Q: What does DFT-r2SCAN give for one additional N atom incorporated in an amorphous W4N matrix (one supercell, lowest-energy site, W at 2.03, 2.03, 2.04, 2.23 and 2.31 Å) (remark: a learned potential made the glass)?
A: The vibrational frequency of N in the fixed host (lowest of three modes) is 428 cm⁻¹, the vibrational frequency of N in the fixed host (middle of three modes) is 600 cm⁻¹ and the vibrational frequency of N in the fixed host (highest of three modes) is 690 cm⁻¹.

Task: estimate the rev-vdW-DF2 result for subsurface interstitial N under the Mo(100) surface (the most weakly bound atom of an adsorbed layer of 5.0 N atoms/nm² (4 per cell), with the others left on the surface, most stable site up to 2.15 Å deep).
Answer: vibrational frequency of N in the fixed host (lowest of three modes) 377 cm⁻¹, vibrational frequency of N in the fixed host (middle of three modes) 407 cm⁻¹ and vibrational frequency of N in the fixed host (highest of three modes) 776 cm⁻¹

Task: estimate the rev-vdW-DF2 result for an adsorbed N atom on the Ru(10-11) surface (N at its most stable site, 1.5 atoms/nm²).
Answer: vibrational frequency of N in the fixed host (lowest of three modes) 323 cm⁻¹, vibrational frequency of N in the fixed host (middle of three modes) 366 cm⁻¹ and vibrational frequency of N in the fixed host (highest of three modes) 410 cm⁻¹